Simulation summary

1. a-SiO2 (4.1 OH/nm²), reaction C3H9OSi* + H* → C3H10OSi at a full inhibitor layer of hexamethyldisilazane (bound by SiMe3(NHSiMe3) + H* → SiC3H9* + SiC3H11N; 2.8 per nm²), 1.45 nm² cell: transition-state theory on HSE06-D3(BJ)//r²SCAN+rVV10 (remark: r2SCAN+rVV10 missed its lab check on layers' densities and losses; one patch of a glass that a learned potential made; the slab has a lower form; with estimated vibrations) Arrhenius activation energy for desorption of the gaseous product at 250 °C 0.63 eV, log10 of the first-order rate constant for desorption of the gaseous product in s⁻¹ at 250 °C 11.3
2. 4H-silicon carbide (P63mc), complex formed by a F atom occupying a C lattice site and a C vacancy defect, in its lowest form at each charge: DD-r²SCAN (remark: not checked against measurements) relaxation volume in charge state -1 with the Fermi level at the valence band maximum 4.1 Å3, relaxation volume for q = -1, E_F at the CBM 3.6 Å3, slope of defect formation energy vs. (001) biaxial tensile strain, charge state -1, Fermi level at VBM -76 meV/%, minimum ∂E_form/∂ε over orientations, uniaxial tension along [100] with lateral relaxation, charge state -1, Fermi level at E_v -111 meV/%, max ∂E_form/∂ε for [100] uniaxial stress, tension positive, maximum taken over orientations, charge state q = -1, ε_F = VBM 20 meV/%
3. Hf0.5Zr0.5O2 (polar orthorhombic Pca2₁) doped with Sr on 3.12% of the cation sublattice and charge-balanced by vacancies on 1.56% of O sites, (001) film at 0% biaxial strain, one quasi-random Zr16Hf15SrO63 cell, single domain, axis 1 the long one and 3 along the polarization as counted from fluorite: PBEsol (remark: not checked against measurements) out-of-plane d33,f of a substrate-clamped film -3.87 pm/V
4. the Σ7 (21-30)[0001] symmetric tilt grain boundary in hcp Ru: r²SCAN (remark: not checked against measurements) separation energy 5.22 J/m^2
5. loss of one H atom from adsorbed CH2CHCHC to the N/Ti-terminated TiN(100) surface, leaving CHCHCHC* and H*: rev-vdW-DF2 (remark: not checked against measurements) energy change of the surface reaction, each species adsorbed on its own 1.02 eV
6. Pd2Si (P-62m), Pd-Si divacancy: r²SCAN (remark: not checked against measurements; a lower path may exist; may depend on the cell's size; the crystal distorts easily, so it may depend on the cell) activation volume of migration along the c axis 1.8 Å3, absolute value of the imaginary vibrational frequency at the transition state for the jump along the c axis 1.1 THz
7. N on S's site in free-standing monolayer 1T-PtS2: HSE06 most stable charge state for E_F at midgap 0.00 e, upper end of the range of stable charges 0.00 e, lowest thermodynamically stable charge state -1 e
8. one As atom filling a single Cu vacancy 3.5 Å beneath the Al-terminated (001) facet of CuAl2 (θ): rev-vdW-DF2 (remark: this method missed its lab check on pure metals) E_subst for As replacing Cu, with μ(As) = E(AsH3, gas) − (3/2)E(H2, gas) and μ(Cu) = E(solid Cu) per atom 0.54 eV